First-principles data

| crystal | space group | system | functional | remark | result |
|---|---|---|---|---|---|
| cubic diamond (C) | - | substitutional vanadium, charge 0, spin 1/2, about D2d symmetry, nucleus: C with 4 C at 1.54 to 1.56 Å, 2.97 Å from the atom with the most spin, mean of 4 alike | PBEsol on HSE06 geometries | not a gapped ground state in this method | isotropic ¹³C hyperfine coupling a -0.81 MHz; axial ¹³C hyperfine coupling b (A∥ = a + 2b) 0.69 MHz; net spin on the atom (in its Voronoi cell) 0.000 electrons |
| In-Ga-Zn oxide (amorphous, 2:3:1 metal atomic ratio) | - | In atom (bonded to 6 O; 3.36 Å from the defect) at an O vacancy holding one H (charge -1; as H on metal; the missing O was bonded to 1 In, 1 Ga and 2 Zn; nearest metals Zn at 1.8 Å, Zn at 1.9 Å, Ga at 2.1 Å, In at 2.4 Å and In at 3.4 Å) | r2SCAN | not checked against measurements; a learned potential made the glass; metals trap two of the electrons, and in HSE06 such forms are almost never as stable as charge +1; without the cell's charged background, about 0.2 eV higher per unit of positive charge; with the core hole its sign may differ | initial-state In 1s binding-energy shift (relative to its element's mean in the defect-free film) -0.27 eV; initial-state In 1s binding-energy shift (relative to the same atom without the defect) -0.38 eV |
| monoclinic ZrO2 | P21/c | Al on Zr's site next to C on O's site, charge +2, spin 1/2, on the O site with 3 Zr at a mean 2.09 Å, about C1 symmetry, nucleus: O with 1 C at 1.38 Å and 2 Zr at 2.13 to 2.19 Å, 1.38 Å from the atom with the most spin | r2SCAN on HSE06 geometries | in a test radical the isotropic part was over 25% off the all-electron value | isotropic ¹⁷O hyperfine coupling a -13.7 MHz; axial ¹⁷O hyperfine coupling b (A∥ = a + 2b) -10.3 MHz |
| Ru(0001), with a quarter layer of O in hcp hollows (2×2) | - | F atom (bonded to C, and to Ru of the surface) of intact adsorbed CH2F2, coverage 0.99 per nm² | r2SCAN ΔSCF on r2SCAN+rVV10 geometries | its lab check passed, but had no case like this | core-level F 1s binding energy (from the Fermi level, calibrated to one measured line) 686.87 eV |
| α-quartz SiO2 | P3221, no. 154 | complex formed by a C-for-Si substitution and interstitial F (C_Si–F_i), total magnetic moment 1 μB for q = -2 and 0 μB for q = -3 | HISS | it has rearranged away from the named sites; the pair isn't bound at some charges; an unsure charge correction; this method missed its lab check | transition level above valence band (-2/-3) 8.13 eV; transition level below conduction band (-2/-3) 0.85 eV |
| In-Ga-Zn oxide (amorphous, 1:1:4 metal atomic ratio) | - | Zn atom (bonded to 5 O; to 4 O without the defect; 3.72 Å from the defect) at interstitial H (charge +1; as a hydroxyl; nearest metals Zn at 2.4 Å, Ga at 2.4 Å, Zn at 2.6 Å, In at 2.7 Å and Ga at 2.8 Å) | r2SCAN | not checked against measurements; a learned potential made the glass; includes a lasting rearrangement of the glass; without the cell's charged background, about 0.2 eV higher per unit of positive charge; with the core hole its sign may differ | initial-state Zn 1s binding-energy shift (relative to its element's mean in the defect-free film) 0.29 eV; initial-state Zn 1s binding-energy shift (relative to the same atom without the defect) 0.06 eV |
| wurtzite AlN | P63mc, no. 186 | S-for-N substitution (S_N), charge state +1 | HSE06 (partly with r2SCAN force constants) + T-matrix | not checked against measurements; the defect's scattering is probably a little low; a charged defect's resonance can depend on the cell's size | lowest resonant phonon-scattering frequency (sharp or broad, from the scattering phase shifts) 5.3 THz |
| gaseous FeO | - | name: iron monoxide | binary-encounter-Bethe (BEB) theory on Hartree-Fock orbitals with an ωB97M-V threshold | not checked against measurements; its ionization threshold is unsure | electron-impact ionization rate coefficient (Maxwellian electrons, kT = 2 eV) 2.7e-16 m³/s |
| interstitial O near the interface of amorphous Al2O3 on amorphous InGaZn4O7 | - | 6.7 Å into the amorphous InGaZn4O7 from interface 1, bonded to 2 O at charge +2, bonded to 1 Ga + 1 In + 2 Zn at charge -2 | HSE06 | one site in one model; this method missed its lab check | isotropic O-17 hyperfine coupling of the atom with the most spin (charge state -1) -42.4 MHz |
| α-Al2O3 | R-3c, no. 167 | complex formed by a Hf-for-Al substitution and a Zr-for-Al substitution (Hf_Al–Zr_Al), most stable geometry for each charge state | HSE06 | the supercell may bias an open shell's anisotropy; not checked against measurements | change in formation energy at a hydrostatic volume change of -1.5% (charge -1, Fermi level at the valence band top) 634 meV; change in formation energy at a hydrostatic volume change of +1.5% (charge -1, Fermi level at the valence band top) -615 meV; change in formation energy at -2% biaxial strain in the (001) plane (charge -1, Fermi level at the valence band top) 1166 meV; change in formation energy at +2% biaxial strain in the (001) plane (charge -1, Fermi level at the valence band top) -1351 meV; change in formation energy at -1% strain under uniaxial stress along [100] in the most favourable orientation (charge -1, Fermi level at the valence band top) 180 meV; change in formation energy at +1% strain under uniaxial stress along [100] in the most favourable orientation (charge -1, Fermi level at the valence band top) -285 meV |
| Si2N2O on Si(001) | - | Si dangling bond (backed by three Si, a centre of the Pb family) with added F near the interface, depth in Si = 0.9 Å, relative to interface 1 | r2SCAN | one site in one model; the site was built around H, so may be tight; a lower structure may be missing; not checked against measurements | binding energy (positive if bound) relative to a free F atom (charge 0 before and after) 5.52 eV; binding energy (positive if bound) relative to a free F atom (Fermi level at the VBM of Si) 5.52 eV; binding energy (positive if bound) relative to a free F atom (Fermi level at mid-gap of Si) 5.52 eV; binding energy (positive if bound) relative to a free F atom (Fermi level at the CBM of Si) 5.52 eV |
| diamond cubic Si | - | complex formed by substitutional S and interstitial O (S_Si–O_i), N↑ − N↓ equivalent to 1 μB at q = +1 and 0 μB at q = 0, higher-lying local minimum at q = 0 | HISS | from an extrapolated curve; such barriers missed their lab check, and real ones can be far lower | classical capture barrier from the configuration-coordinate curves (hole capture at charge 0) 1.62 eV |
| SiC | P63mc, no. 186 | 6H polytype, [2-1-10] uniaxial tension, all other stress components zero | r2SCAN | - | lowest phonon frequency (over a small supercell's wavevectors without the translations, negative if imaginary, at 22.5% tensile strain) 2.12 THz |
| amorphous Ga2O3 (a-Ga2O3) | - | O atom (neighbours Ga at 1.81 Å (which has 4 O), Ga at 1.85 Å (5 O), Ga at 1.96 Å (3 O); 2.5 Å from the defect) at an O vacancy (charge 0; the missing O was bonded to 2 Ga; nearest metals Ga at 1.4 Å, Ga at 1.6 Å, Ga at 2.7 Å, Ga at 3.6 Å and Ga at 3.6 Å) | LAK with a full core hole on r2SCAN geometries | such values missed their lab check; a learned potential made the glass | shift of the onset of the O K-edge absorption (relative to the same atom without the defect) -0.08 eV; shift of the centroid of the O K-edge absorption (relative to the same atom without the defect) -0.04 eV |
| the aqueous cleavage of the W-O bond of WO2(OH)-OWO2OH (a cluster model of WO3) by H3PO4 | - | 4 further explicit waters, etchant at 1 mol/L, a path on which the metal first binds the new group | ωB97M-V/SMD//B3LYP-D4 | this method missed its lab check; includes the metal's uptake of water; the metal may hold too few waters; forms with a further bridge, which can be much lower, were left out | electronic energy of the reactant complex relative to the separated reactants -134.6 kJ/mol; electronic energy of the first intermediate relative to the separated reactants (with the bond whole and a new group other than water on the metal) -103.2 kJ/mol; electronic energy of the second transition state relative to the separated reactants (H transfer) -79.4 kJ/mol; electronic energy of the second intermediate relative to the separated reactants (with the bond whole and a new group other than water on the metal) -131.7 kJ/mol; electronic energy of the third transition state relative to the separated reactants (H transfer) -84.0 kJ/mol; electronic energy of the third intermediate relative to the separated reactants (with the bond whole and a new group other than water on the metal) -136.7 kJ/mol |
| bare Al(111) surface | - | ordered monolayer of the carboxylic acid C12H22O2 (R-COOH → RCOO* + ½ H2, R = undec-10-enyl), coverage 4.84 molecules nm⁻², 1 per surface cell | r2SCAN+rVV10 on rev-vdW-DF2 geometries | not checked against measurements; a thicker slab binds a little more weakly | reaction energy per molecule (from the uncoated surface and the gas, negative if favourable) -2.61 eV |
| elementary step Ta(CH3)NCl2(ad) → TaNCl2(ad) + CH3(ad) on ε-TaN(10-11) terminated by N atoms | - | - | harmonic transition-state theory on rev-vdW-DF2 | this method missed its lab check on barriers; an earlier saddle may be higher | log10 of the forward rate constant in s⁻¹ (200 °C) 7.5; log10 of the forward rate constant in s⁻¹ (300 °C) 8.4; log10 of the forward rate constant in s⁻¹ (400 °C) 9.0; log10 of the backward rate constant in s⁻¹ (300 °C, per site at unit coverages) 3.8 |
| aqueous-phase scission of the gallium–nitrogen bond in Ga(OH)F(H2O)-NHGa(OH)2(H2O) (a molecular model for GaN) by the F⁻ ion | - | extra explicit waters: 3, etchant: 1 M, path: new group binds to the metal first | PBE0-D3(BJ)/SMD//B3LYP-D4 | this method missed its lab check; includes the metal's uptake of water; the metal may hold too few waters; forms with a further bridge, which can be much lower, were left out | Gibbs energy of the reactant complex relative to the separated reactants (25 °C) 3.1 kJ/mol; Gibbs energy of the first transition state relative to the separated reactants (Ga-F forms, 25 °C) 21.4 kJ/mol; Gibbs energy of the intermediate relative to the separated reactants (with the bond whole and a new group other than water on the metal, 25 °C) -9.6 kJ/mol; Gibbs energy of the second transition state relative to the separated reactants (Ga-N breaks, 25 °C) 44.9 kJ/mol; Gibbs energy of the product complex relative to the separated reactants (25 °C) -25.5 kJ/mol |
| MgF2(110) facet | - | reaction Mg(CH3COO)* + F* + CH3COOH(g) → Mg(CH3COO)2* + HF(g) at a top Mg atom (originally bonded to 5 F), 1.58 nm^2 surface supercell | rev-vdW-DF2//r2SCAN+rVV10 | not checked against measurements; a state may be metastable | reaction energy of the ligand's uptake 0.23 eV |
| cubic Y2O3 | - | Ni-for-Y substitution (Ni_Y), Y site, CN = 6 (O), d_avg = 2.28 Å, M = 0 μB (q = +1), 1 μB (q = 0) | HSE06 | a lower electronic state was found; the host also self-traps holes; such energies were too low in their lab check | vertical photoionization energy (hole release from charge +1) 2.44 eV |
| CoSi2 | Fm-3m, no. 225 | Hf on Si's site near Si on Co's site | r2SCAN | not checked against measurements | formation energy relative to that of off-center Hf on Co's site -0.51 eV |
| gas-phase abstraction Sc(MeCp)3 + CH3 → Sc(cyclo[C(CH2)CHCHCHCH])(MeCp)2 + CH4 | - | - | ωB97M-V//ωB97X-D3(BJ) | this method missed its lab check on transition metals' reaction enthalpies | reaction enthalpy at 298 K -89.1 kJ/mol; Gibbs energy of reaction at 100 °C and 1 bar -86.3 kJ/mol; Gibbs energy of reaction at 200 °C and 1 bar -85.6 kJ/mol; Gibbs energy of reaction at 300 °C and 1 bar -84.9 kJ/mol; Gibbs energy of reaction at 400 °C and 1 bar -84.1 kJ/mol |
| interstitial H near the interface of orthorhombic HfO2(100) on amorphous SiO2 | - | 1.5 Å into the amorphous SiO2 from interface 2, bonded to 1 O at charge +1, bonded to 1 Hf + 1 Si at charge -1 | HSE06 | one site in one model; shallow levels aren't counted; its depth differs with its charge | stable charge with the Fermi level at the VBM of orthorhombic HfO2 1 e; stable charge with the Fermi level at the CBM of orthorhombic HfO2 -1 e |
| GaN | P63mc | Cu on Ga's site at the threading edge (a-type) dislocation, Burgers vector 1/3⟨11-20⟩, line along [0001], glide plane (1-100), core structure: 8 ring, one defect per 10.4 Å of line | r2SCAN | this method missed its lab check in Si; the clean core has a lower form, which was corrected for | binding energy to the dislocation (positive if they attract, Fermi level 0.5 eV above the valence band) 1.92 eV; binding energy to the dislocation (positive if they attract, Fermi level 2.03 eV above the valence band) 1.69 eV |